Calculated properties

crystal	case	method	remark	result
β-phase Si₃N₄ (0001) surface with areal densities of 6.0 NH₂/nm² and 6.0 NH/nm²	band of the antisymmetric N-C stretch of CH3 bonded to N (mixed with the rock of CH3 bonded to N; 2 modes per cell) at the reacting site after the step N-H* + HfCp(NMe2)3 → N-Hf(C5H5)(NMe2)2* + HNMe2, 1.5 nm² supercell	r2SCAN+rVV10	the product may have lower forms	average bond length for the stretching mode 1.451 angstrom; interatomic force constant along the bond axis, from the Cartesian Hessian 20.0 eV/Å²; contrib. of named motion to band 64 %
adsorbate-free Si(111)-2×2 surface with adatoms	band of the symmetric Ge-H stretch of GeH3 bonded to Si (2 modes per cell) at the reacting site after the step Ge2H6(g) → GeH3* + GeH3* (at an adatom and the nearest rest atom (bare Si and bare Si)), 1.5 nm² supercell	r2SCAN+rVV10	the product may have lower forms	average bond length for the stretching mode 1.530 angstrom; interatomic force constant along the bond axis, from the Cartesian Hessian 15.6 eV/Å²
α-cristobalite SiO2(101) with 4.9 single silanols per nm²	band of the Hf-O stretch of O bonded to Hf and Mg (mixed with the Mg-O stretch of O bonded to Hf and Mg; one mode per cell) at the reacting site after the step Mg-O-H* + HfCl4 → Mg-O-HfCl3* + HCl (earlier: MgCp2 binds at O-H and loses Cp as CpH, then H2O replaces the grafted group's Cp with OH, releasing CpH), 1.6 nm² cell	PBEsol	the product may have lower forms	average bond length for the stretching mode 1.826 angstrom
a-InGaZnO₄ (6.9 OH/nm²)	band of the Ga-O stretch of OH bonded to Ga (the lower in wavenumber of 2 such; one mode per cell) at the reacting site before the step O-H* + Si(OEt)4 → O-Si(OEt)3* + EtOH, 1.2 nm² supercell	PBEsol	one small patch, and a learned potential made the glass	average bond length for the stretching mode 1.829 angstrom
α-Al₂O₃(0001) (hydroxylated, bridging OH: 15.3 nm⁻²)	band of the O-H stretch of hydrogen-bonded OH bonded to two Al and Ti (the lower in wavenumber of 2 such; one mode per cell) at the reacting site after the step O-SiMe3* + TiCl4 → O-TiCl3* + SiMe3Cl (earlier: SiMe3(NMe2) binds at O-H and loses NMe2 as HNMe2), 1.4 nm² supercell	PBEsol	the product may have lower forms	average bond length for the stretching mode 1.000 angstrom
bare Ru(0001)	band of the C-H stretch of CH3 bonded to two Ru (the higher in wavenumber of 2 such; one mode per cell) at the reacting site after the step AlMe3 → AlMe2* + Me*, 1.0 nm² cell	r2SCAN+rVV10	the product may have lower forms	average bond length for the stretching mode 1.098 angstrom; interatomic force constant along the bond axis, from the Cartesian Hessian 29.0 eV/Å²